According to HSE06, the Ge-F pair (Ge_Zr–F_O) in m-ZrO₂ (charge 0, spin 1/2, on the O site with 3 Zr at a mean 2.09 Å, about C1 symmetry, nucleus: Ge with 4 O at 1.83 to 2.23 Å, part of the defect and with the most spin) (remark: this charge is never the stable one) has a CQ(⁷³Ge) of 32.7 MHz, a ηQ of 0.22, a net spin within the atom's Voronoi cell of 0.479 electrons, an integrated s spin density inside the atomic PAW sphere of 0.310 electrons and a p contribution to the site's PAW-sphere spin magnetisation of 0.125 electrons. According to r²SCAN+rVV10//rev-vdW-DF2, the SiCl₄* → SiCl₃* + Cl* step on Si-terminated Mo₃Si(110) at a CO precoverage of 3.0 nm⁻² (slab area 1.35 × 10⁻¹⁴ cm² per cell) (remark: the same calculation in rev-vdW-DF2 missed its lab check on clean surfaces' barriers; DFT didn't follow the whole path) has an energy barrier for the surface reaction from the adsorbed initial state of 0.44 eV. At the DD-RSH-CAM level, Zn substituting for Li in ferroelectric LiNbO₃ (No. 161) (remark: this method missed its lab check) shows a (+1/0) CTL below the CBM of 0.92 eV. According to RPBE, hexagonal InP (No. 186) (hexagonal wurtzite, shear plane (101̄0), shear direction [1̄21̄0], cell otherwise free to deform) (remark: the same calculation in r2SCAN missed its lab check) has an ideal shear strength τ_max (first peak of true stress vs. strain) of 5.33 GPa.